the gas-phase dissociative electron attachment e⁻ + NiH(acac) → NiH⁻ + acac (acac: acetylacetonato) was studied in ωB97M-V//ωB97X-D3(BJ) (remark: not checked against measurements; a ground state's spin is unsure), where its thermochemical reaction threshold ΔE(0 K) equals 3.10 eV.
Within r²SCAN+rVV10, the reaction [C4H10O3P]H* + HfCl4 → [C4H10O3P]HfCl3* + HCl at a full inhibitor layer of butylphosphonic acid (bound by BuPO3H2 + OH* → PC4H10O3* + H2O; 3.3 per nm²) on amorphous HfO2 with 6.7 OH per nm² (1.19 nm² cell) (remark: an unconfirmed saddle; one patch of a glass that a learned potential made) is found to have an atoms-in-molecules (AIM) charge of the reacting H atom at the transition state of 0.49 e, an atoms-in-molecules (AIM) charge of the reacting O atom at the transition state of -1.49 e, an atoms-in-molecules (AIM) charge of the reacting Hf atom at the transition state of 2.59 e and an atoms-in-molecules (AIM) charge of the reacting Cl atom at the transition state of -0.53 e.
Within PBEsol ΔSCF on HSE06 geometries, a Si atom (bonded to 1 O at 1.65 Å and 3 Si at 2.35 to 2.37 Å; 4.1 Å from the defect's centre; 2.3 Å into the Si from the interface) at interstitial H (charge -1; 0.7 Å into the Si from the interface) in a stack of Si4O5N2 film on the Si(001) substrate (remark: atoms' shifts narrowly missed their lab check; one small model of the interface; the frozen core made Si's shifts 12% too large in test molecules) is found to have a defect-induced shift in the Si 2p binding energy of the same atom of -0.23 eV, a Si 2p chemical shift due to initial-state effects, relative to the same atom in the defect-free system of -0.24 eV and a final-state contribution to the Si 2p core-level shift relative to the same atom without the defect of 0.01 eV.
Lu/Ta-codoped Hf0.5Zr0.5O2 in the antipolar Pbca phase, 12.5 cation% Lu and 12.5 cation% Ta (stress-free, one quasi-random Hf12Zr12Lu4Ta4O64 cell) was studied in r2SCAN (remark: not checked against measurements), where its total energy difference with respect to the polar Pca2_1 polymorph equals -12.6 meV per formula unit.